At the r2SCAN meta-GGA level, a Si dangling bond (backed by three N) with added CH3 near the interface of Si3N4 on the polar faces of GaN (1.0 Å into the amorphous Si3N4 from interface 2, the N face, (000-1), of GaN against Si3N4) (remark: one site in one model; shallow levels aren't counted; a lower structure may be missing) shows a thermodynamically stable charge state for all Fermi levels in the GaN gap of 0.00 e.